Simulation summary

| Formula | Case | Theory | Remark | Result |
|---|---|---|---|---|
| amorphous ZrO2 | reaction Zr-O + HBr → Zr-Br + H-O of one molecule with one Zr-O bond, at one 1.94 Å bond picked for a low transition state, with the attacked Zr bonded to 6 O, and the leaving O to 2 Zr at an angle of 150° to the bond | r2SCAN+rVV10 | this method missed its lab check on reaction energies; a learned potential made the glass; other bonds change too; the search is unsure in glasses with a metal; the molecule falls apart with no barrier; the attacked bond doesn't fully break | ΔrE relative to the infinitely separated molecule and glass, negative if exoergic -0.41 eV |
| bare bixbyite In2O3(111) | ligand transfer O* + SOF2 → O-SOF* + F*, which hands F to a top In atom (originally bonded to 5 O), 1.78 nm² cell | RPBE//r2SCAN+rVV10 | not checked against measurements | energy of the product relative to the separated reactants 0.30 eV |
| amorphous InGaZnO4 | reaction Ga-O + NH3 → Ga-NH2 + H-O of one molecule with one Ga-O bond, at one 1.85 Å bond picked for a low product, with the attacked Ga bonded to 5 O, and the leaving O to 1 Ga and 2 In at angles of 97° and 150° to the bond | PBE0-D3(BJ) on r2SCAN+rVV10 geometries | the same calculation in r2SCAN+rVV10 missed its lab check on reaction energies; a learned potential made the glass; other bonds change too; the search is unsure in glasses with a metal; the attacked bond doesn't fully break; includes a lasting rearrangement of the glass | ΔrE relative to the infinitely separated molecule and glass, negative if exoergic -0.31 eV |
| surface reaction Zr(CH3)Br3* + H* → ZrBr3* + CH4* on D0₂₃-structured ZrAl3(110) terminated by Al | - | rev-vdW-DF2 | this method puts whole depositions too far uphill | reaction energy with each species adsorbed separately 0.31 eV |
| diamond(111), with one H on each top C atom | etch step (*C)3CH + I(g) → (*C)3C• + HI(g) (I• taking H), 0.88 nm² cell | HSE06-D3(BJ)//r2SCAN+rVV10 with a CCSD(T) cluster correction | not checked against measurements; without the halogen atom's spin-orbit coupling | energy change of reaction, separated reactants to products after desorption 1.23 eV |
| surface reaction SiH3CH3* → SiH2CH3* + H* on nickel-terminated δ-Ni2Si(100) (axes b < a < c) precovered with 13.4 silicon atoms/nm² | 1.05 nm² cell | rev-vdW-DF2 | not checked against measurements; the surface itself rearranges | reaction energy with each species adsorbed separately -1.28 eV |
| reaction Co(cyclo[C(CHCH3)CHCHCHCH])(EtCp)* → Co(EtCp)* + cyclo[C(CHCH3)CHCHCHCH]* on Co/Si-terminated CoSi2(110) | - | rev-vdW-DF2 | this method puts whole depositions too far uphill | reaction energy with each species adsorbed separately -1.92 eV |
| Pd(111) with a terrace Cl density of 1.0 per nm² | etch step *PdCl + *Cl → PdCl2(g) (the Pd is an adatom, and takes Cl from the terrace), 1.05 nm² cell | RPBE//r2SCAN+rVV10 | not checked against measurements; its electronic state is in doubt; the open-shell product is less sure | E_rxn to the isolated products 2.05 eV; ΔE_des of the gaseous product 2.45 eV |
| the reaction CH3CHCHC(CH3)O* → CH3CCHC(CH3)O* + H* on Al-terminated NiAl(100) | - | r2SCAN+rVV10//rev-vdW-DF2 | not checked against measurements | reaction energy with each species adsorbed separately 0.05 eV |
| surface decomposition of SiBr3I* to SiBr3* + I* on the Si termination of Mo5Si3(110) | - | optB88-vdW//rev-vdW-DF2 | not checked against measurements | reaction energy with each species adsorbed separately -1.88 eV |
| a-GeSe2 | reaction Se-Se + HBr → Se-Br + H-Se of one molecule with one Se-Se bond, mean over 3 typical bonds | r2SCAN+rVV10 | this method missed its lab check on reaction energies; a learned potential made the glass; many such bonds gave no path; at some sites the attacked bond doesn't fully break; at some sites it includes a lasting rearrangement of the glass | ΔrE relative to the infinitely separated molecule and glass, negative if exoergic 0.28 eV |
| elementary step (CH3)3CNH2* + * → CH3C(CH2)(CH3)NH2* + H* on Co(0001) | - | optB88-vdW//rev-vdW-DF2 | not checked against measurements | reaction energy with each species adsorbed separately 0.23 eV |
| clean InAs(110) surface | etch step (*As)2(*AsF)InF → the surface without it + InF(g) (InF leaving; once the site has reacted with 1 F2), 1.57 nm² cell | RPBE//r2SCAN+rVV10 | not checked against measurements; it's only for a move to another site | surface reaction energy before product desorption 0.27 eV |
| hydroxylated α-Al2O3(0001), with 15.3 bridging OH per nm² | reaction O-H* + O-Co(C5H5)* → (O)2Co* + CpH (later ligand exchange; following O-H* + CoCp2 → O-Co(C5H5)* + CpH; the grafted Co is bonded to one O and two OH of the surface), 1.37 nm² cell | ωB97M-V//r2SCAN+rVV10 | not checked against measurements; its electronic state is in doubt; the initial surface has a lower form; the reference surface isn't in its lowest form; the surface rearranged as it relaxed | reaction energy including product desorption, at the best site found 1.36 eV |
| the reaction CCCCC* → CCC* + C2* on Al/Cu-terminated θ-CuAl2(101) | - | r2SCAN+rVV10//rev-vdW-DF2 | not checked against measurements; the surface itself rearranges | reaction energy with each species adsorbed separately 0.28 eV |
| N2O* → NO* + N* on Ru(0001) at a MeCp precoverage of 1.9 nm⁻² | 1.59 nm² cell | r2SCAN+rVV10//rev-vdW-DF2 | not checked against measurements | reaction energy with each species adsorbed separately -2.25 eV |